{"compound": "a-In-Ga-O (cation ratio In:Ga = 2:1)", "system": "O atom (bonded to 2 In and 1 Ga; 2.70 Å from the defect) at an O vacancy holding two H (charge 0; as two H on metals; the missing O was bonded to 2 In and 2 Ga; nearest metals Ga at 2.0 Å, Ga at 2.0 Å, In at 2.6 Å, In at 2.6 Å and Ga at 3.5 Å)", "method": "LAK on r²SCAN geometries", "remark": "such values missed their lab check; a learned potential made the glass", "¹⁷O NMR quadrupolar coupling parameter C_Q [MHz]": 4.25}
{"compound": "α-cristobalite SiO₂ (101) with a trimethylsiloxy grafting density of 2.4 nm⁻² and a surface OH density of 2.4 nm⁻²", "system": "C atom (in a molecule with no bond to the surface; bonded to N and 3 C; one of 2 alike) of intact adsorbed Mo(NtBu)2(NMe2)2, θ = 0.61 nm⁻²", "method": "PBEsol ΔSCF on r²SCAN+rVV10 geometries", "remark": "not checked against measurements; one of several forms of this termination", "core-level C 1s binding-energy shift (relative to C bonded to N and 3 C in gaseous Mo(NtBu)2(NMe2)2) [eV]": -0.73}
{"compound": "H-decorated O vacancy near the interface of amorphous HfO₂ on amorphous Al₂O₃", "system": "a-HfO₂ side of interface 1, d = 5.5 Å", "method": "HSE06 hybrid DFT", "remark": "one site in one model; the passivant doesn't stay bonded at the defect", "total spin moment in charge state +3 [Bohr magnetons]": 0.00, "shortest bond distance from the H atom, to a neighbouring O, charge state +3 [Å]": 0.980, "Q(H) from IAO analysis, charge state +3 [e]": 0.38}
{"compound": "extra O atom at an interstitial site near the amorphous HfO₂/amorphous In₂O₃ interface", "system": "host a-HfO₂, depth from interface 1: 3.1 Å, bonded neighbors: 3 Hf at q = 0, 3 Hf at q = -2", "method": "r2SCAN meta-GGA", "remark": "one site in one model; shallow levels aren't counted; includes a wider rearrangement of the stack; the defect moves or rebonds away from this site; its depth differs with its charge", "equilibrium charge state for E_F = E_VBM of a-In₂O₃ [e]": 0.00, "equilibrium charge state at E_F = E_C in a-In₂O₃ [e]": -2}